Calculated properties

With optB88-vdW, we obtain for Ba2SrH3O3Br3 (No. 146) (+2% uniaxial strain along [11-20], other dimensions held) an E_strain of 1.694 meV/atom and a longitudinal stress in uniaxial tension (+) or compression (−) of 1.242 GPa.